Calculated properties

Formula & Symmetry & Functional & Remark & Result \\
\hline
CaMgZnF$_6$ & P$\bar{3}$1c, #163 & r2SCAN & - & bulk modulus K 83 GPa \\
K4AuICl2 & P2/m & r2SCAN+rVV10 & - & cell volume per atom 34.6 Å³ per atom \\
Mg3TiPt4 & P4/mmm & r2SCAN & metallic, and in good metals electrons carry most of the heat & bulk-to-shear modulus ratio 2.20; P-wave velocity V$_P$ 4.39 km/s; transverse acoustic velocity 2.34 km/s; Debye velocity 2.61 km/s; Debye temperature θ$_D$ 312 K; κ$_{ph}$,min 0.81 W m-1 K-1 \\
SrC$_{18}$ & P$\bar{6}$2m, #189 & r2SCAN+rVV10 & - & 11 component of the elastic stiffness tensor in Voigt notation 930 GPa; 12 component of the elastic stiffness tensor in Voigt notation 141 GPa; 13 component of the elastic stiffness tensor in Voigt notation 3.8 GPa; 33 component of the elastic stiffness tensor in Voigt notation 57.7 GPa; 44 component of the elastic stiffness tensor in Voigt notation 2.4 GPa \\